Q: What does MACE-MPA-0 (machine-learned potential) give for cubic SrB6 in Pm-3m?
A: The cell volume per atom is 10 Å^3/atom.

Q: What does DFT-PBEsol give for hexagonal NbP in P63/mmc?
A: The cell volume per atom is 16 Å^3/atom.

Q: What does PET-OMAD-S (machine-learned potential) give for rhombohedral Y2Sc2GaN5 in R3m?
A: The cell volume per atom is 12 Å^3/atom.

Q: What does DFT-PBE give for Li6SnWS8 in P-42m?
A: The cell volume per atom is 28 Å^3/atom.

Task: estimate the PET-MAD-S 1.6 (machine-learned potential) result for AgLiSb2Br12 in R-3m (at 5 GPa).
Answer: cell volume per atom 33 Å^3/atom

Task: estimate the PET-OMat-S (machine-learned potential) result for monoclinic ordered ScAl0.5Ga0.5O3 in Cm (-2.4% biaxial strain in the (010) plane).
Answer: cell volume per atom 11 Å^3/atom

Task: estimate the DFT (r2SCAN) result for trigonal InGaAlP3 in P3m1.
Answer: cell volume per atom 22 Å^3/atom

Q: What does MACE-MPA-0 (machine-learned potential) give for tetragonal Li2ZnOSe in P4/mmm?
A: The cell volume per atom is 13 Å^3/atom.

Q: What does PET-OMat-S (machine-learned potential) give for CuAu-ordered GaAlAs2 in P-4m2 (-2% biaxial strain in the (001) plane)?
A: The cell volume per atom is 23 Å^3/atom.

Q: What does DFT-PBE give for rhombohedral ordered LiTa0.5Nb0.5S3 in R3 (-1% biaxial strain in the (0001) plane)?
A: The cell volume per atom is 19 Å^3/atom.

Q: What does DFT-PBEsol give for rhombohedral SrAg4AsSb in R3m (-2.4% uniaxial strain along [0001])?
A: The cell volume per atom is 21 Å^3/atom.

Task: estimate the DFT (r2SCAN) result for tetragonal TiSF2 in P4/mmm.
Answer: cell volume per atom 17 Å^3/atom